Task: estimate the SevenNet-0 (machine-learned potential) result for SrRhSi (strontium rhodium silicide) (No. 129) (remark: doubtful: it relaxed to a cell whose proportions differ from the given one's by over 8%).
Answer: elastic stiffness c44 21.74 GPa, Hill-averaged Poisson ratio 0.282, vL (polycrystal) 3.565 km/s, transverse sound velocity vt of the polycrystalline aggregate 1.963 km/s and θD from elastic constants 229.7 K

Task: estimate the hybrid DFT (HSE06) result for Sr3Au2Mg2P4 (strontium gold magnesium phosphide) (No. 164).
Answer: elastic stiffness c44 38.95 GPa, Hill-averaged Poisson ratio 0.228, vL (polycrystal) 4.745 km/s, transverse sound velocity vt of the polycrystalline aggregate 2.817 km/s and θD from elastic constants 325.8 K

Q: What does GFN1-xTB (tight binding) give for In2AlP2As (No. 119)?
A: The elastic stiffness c44 is 26.17 GPa, the Hill-averaged Poisson ratio is 0.349, the Vickers hardness predicted by an empirical model is 3.324 GPa, the vL (polycrystal) is 4.650 km/s, the transverse sound velocity vt of the polycrystalline aggregate is 2.238 km/s and the θD from elastic constants is 256.9 K.

Q: What does MACE-MPA-0 (machine-learned potential) give for RuLiZn2 (P4/mmm)?
A: The elastic stiffness c44 is 90.53 GPa, the Hill-averaged Poisson ratio is 0.309, the vL (polycrystal) is 4.952 km/s, the transverse sound velocity vt of the polycrystalline aggregate is 2.605 km/s and the θD from elastic constants is 362.6 K.

Task: estimate the SevenNet-l3i5 (machine-learned potential) result for Y6PO12 (No. 148).
Answer: elastic stiffness c44 61.15 GPa, Hill-averaged Poisson ratio 0.315, vL (polycrystal) 6.559 km/s, transverse sound velocity vt of the polycrystalline aggregate 3.409 km/s and θD from elastic constants 480.5 K

Q: What does SevenNet-0 (machine-learned potential) give for TaTiN2 (P31m)?
A: The elastic stiffness c44 is 78.74 GPa, the Hill-averaged Poisson ratio is 0.367, the vL (polycrystal) is 6.113 km/s, the transverse sound velocity vt of the polycrystalline aggregate is 2.803 km/s and the θD from elastic constants is 422.0 K.

Q: What does PET-OMAD-S (machine-learned potential) give for SrCuZnGa2 intermetallic (No. 119)?
A: The elastic stiffness c44 is 22.71 GPa, the Hill-averaged Poisson ratio is 0.304, the vL (polycrystal) is 3.936 km/s, the transverse sound velocity vt of the polycrystalline aggregate is 2.087 km/s and the θD from elastic constants is 260.0 K.

Task: estimate the PET-OMat-S (machine-learned potential) result for Zr2Ir3Al2 intermetallic (No. 166).
Answer: elastic stiffness c44 35.84 GPa, Hill-averaged Poisson ratio 0.367, vL (polycrystal) 4.612 km/s, transverse sound velocity vt of the polycrystalline aggregate 2.112 km/s and θD from elastic constants 272.0 K

Q: What does MACE-MPA-0 (machine-learned potential) give for ScTiCo4Al2 (P4/mmm)?
A: The elastic stiffness c44 is 108.1 GPa, the Hill-averaged Poisson ratio is 0.268, the vL (polycrystal) is 6.942 km/s, the transverse sound velocity vt of the polycrystalline aggregate is 3.909 km/s and the θD from elastic constants is 553.0 K.

Task: estimate the DFT (PBEsol) result for chalcopyrite AuInTe2.
Answer: elastic stiffness c44 22.54 GPa, Hill-averaged Poisson ratio 0.357, vL (polycrystal) 3.149 km/s, transverse sound velocity vt of the polycrystalline aggregate 1.484 km/s and θD from elastic constants 155.6 K

Task: estimate the SevenNet-0 (machine-learned potential) result for Ga2Al3PBi4 (No. 160).
Answer: elastic stiffness c44 13.23 GPa, Hill-averaged Poisson ratio 0.353, vL (polycrystal) 3.149 km/s, transverse sound velocity vt of the polycrystalline aggregate 1.502 km/s and θD from elastic constants 161.2 K

Task: estimate the PET-OMAD-S (machine-learned potential) result for Na3As-type Na3P.
Answer: elastic stiffness c44 11.10 GPa, Hill-averaged Poisson ratio 0.252, vL (polycrystal) 4.960 km/s, transverse sound velocity vt of the polycrystalline aggregate 2.858 km/s and θD from elastic constants 331.3 K

Task: estimate the PET-OMat-S (machine-learned potential) result for Ca3Zn3BiP2H3 (R3).
Answer: elastic stiffness c44 31.70 GPa, Hill-averaged Poisson ratio 0.241, vL (polycrystal) 4.397 km/s, transverse sound velocity vt of the polycrystalline aggregate 2.567 km/s and θD from elastic constants 323.9 K

Q: What does PET-OMat-S+D3(BJ) (machine-learned potential) give for Sc6InYN8 (scandium indium yttrium nitride) (No. 160)?
A: The elastic stiffness c44 is 127.0 GPa, the Hill-averaged Poisson ratio is 0.215, the vL (polycrystal) is 8.542 km/s, the transverse sound velocity vt of the polycrystalline aggregate is 5.147 km/s and the θD from elastic constants is 744.4 K.

Task: estimate the MACE-MPA-0 (machine-learned potential) result for La4AuGa intermetallic (No. 123).
Answer: elastic stiffness c44 16.56 GPa, Hill-averaged Poisson ratio 0.356, vL (polycrystal) 2.722 km/s, transverse sound velocity vt of the polycrystalline aggregate 1.287 km/s and θD from elastic constants 137.6 K

Task: estimate the SevenNet-l3i5 (machine-learned potential) result for AuNi5Sn2 (I4/mmm).
Answer: elastic stiffness c44 49.16 GPa, Hill-averaged Poisson ratio 0.365, vL (polycrystal) 4.282 km/s, transverse sound velocity vt of the polycrystalline aggregate 1.973 km/s and θD from elastic constants 273.9 K